adsorbate-free GaN(10-10), one impact of a neutral 15 eV Ar atom, incident along the normal, aimed at a point 0.1 Å from the middle of the widest gap between the top atoms, on a line that passes 1.64 Å from N at the top and 1.73 Å from Ga 0.3 Å below the top, slab at 0 K, at the moment of the greatest force on the projectile by r²SCAN molecular dynamics (remark: one trajectory, not a mean) => force on the incident particle 15.9 eV/Å, d(projectile–nearest Ga) 1.80 Å, vertical distance of the projectile below the host's top atom (negative above it) -0.34 Å, projectile KE 2.98 eV
cubic zinc(II) sulfide, Sn_{Zn} center, in its lowest form at each charge by HSE06 (remark: not checked against measurements) => elastic dipole P at charge 0, with Pij = P δij (positive for expansion of the host) 10.4 eV
(0001) surface of β-Si3N4 covered with NH2 (6.0 nm⁻²) and NH (6.0 nm⁻²), reaction N-Ta(NtBu)(NEt2)2* + NH3 + NH3 → N-Ta(NtBu)(NH2)(NEt2)* + HNEt2 + NH3 (co-reactant's ligand exchange; following N-H* + Ta(NtBu)(NEt2)3 → N-Ta(NtBu)(NEt2)2* + HNEt2; the grafted Ta is bonded to one NH of the surface), 1.50 nm² cell by r²SCAN+rVV10 => H-N distance at the transition state (a bond that the reaction forms, shorter of two) 1.15 Å, H-N distance at the transition state (a bond that the reaction forms, longer of two) 1.48 Å, TS bond length of the new Ta-N bond 2.20 Å, interatomic N-H distance at the TS for the shorter of two bonds that break 1.16 Å, transition-state N-H bond length, longer of the two bonds broken 1.52 Å, TS bond length of the scissile Ta-N bond 2.27 Å
amorphous HfO2 with 6.7 OH per nm², band of the bend of OH bonded to two Hf (the 3rd highest in wavenumber of 5 such; one mode per cell) at the reacting site before the step O-HfCl3* + H2O → O-HfCl2(OH)* + HCl (earlier: HfCl4 binds at O-H and loses Cl as HCl), 1.2 nm² cell by PBEsol (remark: not checked against measurements; one small patch, and a learned potential made the glass) => infrared band strength per cell for out-of-plane polarisation 12 km/mol
Rh(acac)2* → Rh(acac)* + acac* on Rh(100), acac: acetylacetonate by harmonic transition-state theory on rev-vdW-DF2 (remark: this method missed its lab check on barriers; DFT didn't follow the whole path) => lg(k_fwd/s⁻¹) at 200 °C 6.8, lg(k_fwd/s⁻¹) at 300 °C 8.1, lg(k_fwd/s⁻¹) at 400 °C 9.0, log10 kb (s⁻¹ per site, unit coverages) at 300 °C 5.6
a shorted capacitor of wurtzite Al0.67Sc0.33N (0001) between Pt(111) electrodes, 8 cation planes thick, ordered alloy with zigzag chains of the rarer cation, fcc Pt strained to fit the film, abrupt single-domain model, polarized from bottom to top, with one N moved from the film's outermost layer into the electrode at the bottom interface, one per 55 Å², neutral cell by spin-polarized r²SCAN+rVV10 on geometries relaxed without spin (remark: not checked against measurements; an electrode reconstructed) => film-to-electrode N transfer energy ΔE 2.00 eV
oxygen vacancy with incorporated hydrogen near the interface between amorphous HfO2 and the amorphous SiO2 beneath it, 0.8 Å into the amorphous SiO2 from interface 1 by HISS (remark: one site in one model; includes a wider rearrangement of the stack; the same calculation in HSE06 missed its lab check) => (+1/-1) charge transition level above the VBM of amorphous HfO2 4.22 eV
reaction AlH2(Me-amd)* → AlH(Me-amd)* + H* on Al/Cu-terminated η2-CuAl(001) (axes b < c < a), Me-amd: N,N'-dimethylacetamidinate by rev-vdW-DF2 (remark: this method puts whole depositions too far uphill) => ΔE of reaction with adsorbates at infinite separation -0.20 eV
Ru(0001)-(2×2)-O (hcp hollow, 1/4 ML), band of the symmetric N-C stretch of CH3 bonded to N (4 modes per cell) at the reacting site after the step Ti(NMe2)4 → Ti(NMe2)3* + NMe2*, 1.0 nm² cell by r²SCAN+rVV10 (remark: such values missed their lab check in r2SCAN+rVV10; the product may have lower forms) => harmonic wave number of the lowest-energy mode in the band 924 cm^-1, upper end of the band's harmonic frequency range 969 cm^-1
gas-phase ion-pair formation e⁻ + HfF(NMe2) → HfF⁻ + NMe2⁺ (rearranged) + e⁻ by PBE0-D3(BJ)//ωB97X-D3(BJ) (remark: not checked against measurements) => thermochemical reaction threshold ΔE(0 K) 9.49 eV
HfO2 (polar orthorhombic Pca2₁) doped with La on 6.25% of the cation sublattice and charge-balanced by vacancies on 1.56% of O sites, (001) film at 0% biaxial strain, one quasi-random Hf30La2O63 cell by r²SCAN+rVV10 (remark: not checked against measurements) => mean static relative permittivity at constant strain 21.9, static dielectric constant perpendicular to the film plane at constant strain 23.0, average ion-clamped dielectric constant ε∞ 4.71, static relative permittivity εr along the long axis a at constant strain 19.8, ε22(0), electronic plus ionic, at fixed strain 23.1, low-frequency dielectric constant along [001], the polar axis, at constant strain 23.0
free-standing (01-11) film of 6 cation layers cut from hexagonal (P-3m1) La2O3, indexed on a 3.9 × 3.9 × 6.1 Å cell, 2×1 cell, with 3 HF taken up on each face per 55 Å² cell by r²SCAN+rVV10 (remark: not checked against measurements) => average net cation charge from Bader analysis in cation layer 1 from the surface, mean of both surfaces 2.16 e, average net cation charge from Bader analysis in cation layer 2 from the surface, mean of both surfaces 2.09 e, average net cation charge from Bader analysis in cation layer 3 from the surface, mean of both surfaces 2.08 e